According to r2SCAN+rVV10, a dilute Sc solute in Pt2Te3 (R-3m) (remark: it replaces Te) has an enthalpy of solution at saturation of 1.81 eV and a volume change of the host lattice of -1.1 Å³ per solute atom.
According to r²SCAN, a dilute Te solute in tetragonal HoMn₄Al₈ (No. 139) (remark: it replaces Al) has an enthalpy of solution at saturation of 2.88 eV and a volume change of the host lattice of 10.2 Å³ per solute atom.
According to r²SCAN, a dilute P solute in MoGe2 (Pnma) (remark: it replaces Ge) has an enthalpy of solution at saturation of 0.46 eV and a volume change of the host lattice of -3.4 Å³ per solute atom.
At the r²SCAN level, a dilute Se solute in CuAl2-type Fe₂B (remark: it replaces B) shows an enthalpy of solution at saturation of 3.50 eV and a volume change of the host lattice of 11.3 Å³ per solute atom.
At the r²SCAN level, a dilute Al solute in cubic ZrCu₂Zn (No. 225) (remark: it replaces Zn) shows an enthalpy of solution at saturation of -0.12 eV and a volume change of the host lattice of 1.0 Å³ per solute atom.
According to r²SCAN, a dilute Al solute in beta-V₂N (No. 162) (remark: it replaces V) has an enthalpy of solution at saturation of 1.47 eV and a volume change of the host lattice of 0.7 Å³ per solute atom.
At the r²SCAN level, the dilute point defect B_Si in tetragonal YSi₂ shows an enthalpy of solution at saturation of 0.43 eV, a volume change of the host lattice of -12.6 Å³ per solute atom and a strongest solute–vacancy binding energy among neighboring sites of -0.65 eV.
According to r²SCAN, a dilute La solute in CaPdIn (Pnma) (remark: it replaces Ca) has an enthalpy of solution at saturation of 0.00 eV and a volume change of the host lattice of 4.7 Å³ per solute atom.
At the r²SCAN level, a dilute Bi solute in NbNiP (Pnma) (remark: it replaces P) shows an enthalpy of solution at saturation of 2.96 eV and a volume change of the host lattice of 15.2 Å³ per solute atom.
According to r²SCAN, a dilute Ge solute in B20 CoSi (remark: it replaces Si) has an enthalpy of solution at saturation of 0.36 eV and a volume change of the host lattice of 2.8 Å³ per solute atom.
At the r2SCAN+rVV10 level, a dilute Ir solute in orthorhombic Y₅In₂Bi₂ (No. 64) (remark: it replaces In) shows an enthalpy of solution at saturation of -0.12 eV and a volume change of the host lattice of -11.1 Å³ per solute atom.
At the r²SCAN level, a dilute Cu solute in Ti3TaN4 (Pm-3m) (remark: it replaces Ta) shows an enthalpy of solution at saturation of 1.10 eV and a volume change of the host lattice of -1.2 Å³ per solute atom.
At the r²SCAN level, a dilute Rh solute in orthorhombic CrNiP (No. 62) (remark: it replaces Cr) shows an enthalpy of solution at saturation of 0.24 eV and a volume change of the host lattice of -0.5 Å³ per solute atom.
According to r²SCAN, a dilute Mn solute in orthorhombic CoPd (No. 63) (remark: it replaces Co) has an enthalpy of solution at saturation of 0.55 eV, a volume change of the host lattice of 3.5 Å³ per solute atom and an impurity magnetic moment of 3.8 μB.
According to r²SCAN, a dilute Sn solute in B82-Zr2Al (P63/mmc) (remark: it replaces Al) has an enthalpy of solution at saturation of 0.13 eV and a volume change of the host lattice of 4.9 Å³ per solute atom.
At the r²SCAN level, a dilute As solute in LaFe9Si4 (I4/mcm) (remark: it replaces Si) shows an enthalpy of solution at saturation of 2.01 eV and a volume change of the host lattice of 4.7 Å³ per solute atom.
According to r²SCAN, a dilute Zn solute in orthorhombic Y₄C₅ (No. 55) (remark: it replaces C) has an enthalpy of solution at saturation of 2.07 eV and a volume change of the host lattice of 12.0 Å³ per solute atom.
According to r²SCAN, a dilute Sb solute in Zr₆Co₁₆Si₇ G phase (remark: it replaces Si) has an enthalpy of solution at saturation of 1.21 eV and a volume change of the host lattice of 9.7 Å³ per solute atom.
At the r²SCAN level, a dilute As solute in V5Si3 (P63/mcm) (remark: it replaces Si) shows an enthalpy of solution at saturation of 0.22 eV and a volume change of the host lattice of 2.0 Å³ per solute atom.
According to r²SCAN, a dilute Co solute in Zr2Cu (I4/mmm) (remark: it replaces Cu) has an enthalpy of solution at saturation of 0.11 eV, a volume change of the host lattice of -2.0 Å³ per solute atom and an impurity magnetic moment of 1.5 μB.
According to r²SCAN, a dilute Te solute in CaPd2P2 (I4/mmm) (remark: it replaces P) has an enthalpy of solution at saturation of 1.83 eV and a volume change of the host lattice of 18.5 Å³ per solute atom.
At the r²SCAN level, a dilute Bi solute in orthorhombic Zr₃Se (No. 62) (remark: it replaces Se) shows an enthalpy of solution at saturation of 0.55 eV and a volume change of the host lattice of 13.5 Å³ per solute atom.
According to r²SCAN, a dilute Ga solute in tetragonal ThRu₂Si₂ (No. 139) (remark: it replaces Si) has an enthalpy of solution at saturation of -0.06 eV and a volume change of the host lattice of 2.6 Å³ per solute atom.
According to r²SCAN, a dilute Mn solute in hexagonal TaB₂ (remark: it replaces Ta) has an enthalpy of solution at saturation of -0.15 eV, a volume change of the host lattice of -1.3 Å³ per solute atom and an impurity magnetic moment of 3.6 μB.
According to r²SCAN, a dilute Cu solute in trigonal V₆C₅ (remark: it replaces V) has an enthalpy of solution at saturation of 2.46 eV and a volume change of the host lattice of 0.8 Å³ per solute atom.
At the r²SCAN level, a dilute Mo solute in tetragonal YPd₅Al₂ (No. 139) (remark: it replaces Y) shows an enthalpy of solution at saturation of 1.84 eV, a volume change of the host lattice of -8.6 Å³ per solute atom and an impurity magnetic moment of 1.7 μB.